| formula | space group | case | measured | theory | calculated bandgap [eV] |
|---|---|---|---|---|---|
| beta-Si<sub>3</sub>N<sub>4</sub> | P6<sub>3</sub>/m | uniaxially strained by -1% along [0001] | unstrained Si3N4 (amorphous): band gap = 5.0 eV (298 K) | GFN1-xTB (tight binding) | 4.76 |